DFT results

| Crystal | Space group | System | Functional | Surface energy [J m-2] |
|---|---|---|---|---|
| ThOs2Si2 | I4/mmm | (105) surface | r²SCAN+rVV10 | 2.28 |
| HfMnCo4 | F-43m | (211) surface | r2SCAN meta-GGA | 2.58 |
| Cu3AsTe4 | I-42m | (111) surface | r2SCAN meta-GGA | 0.33 |
| Zn2Sn2SbAs3 | C2 | (210) surface | r²SCAN+rVV10 | 0.77 |
| orthorhombic antimony selenide | - | (201) surface | r²SCAN+rVV10 | 0.27 |
| BaGa2Sb2O7 | R32 | (01-12) surface | r2SCAN meta-GGA | 0.79 |
| AgZn2InS4 | I-4 | (102) surface | r2SCAN meta-GGA | 0.50 |
| Sc2Fe3Si | P6_3/mmc | (10-10) surface | r2SCAN meta-GGA | 2.04 |
| SrZn2P2 | P-3m1 | (0001) surface | r2SCAN meta-GGA | 0.58 |
| CsLi6NbO6 | R-3m | (12-32) surface | r2SCAN meta-GGA | 0.65 |
| Ba3IrO6 | C2/m | (11-1) surface | r2SCAN meta-GGA | 0.78 |
| Mg2TeSe | R3m | (01-18) surface | r2SCAN meta-GGA | 0.42 |